With r²SCAN, we obtain for GaAlPAs (R3m) (-1% uniaxial strain along [0001]) an average lateral strain of 0.195 %.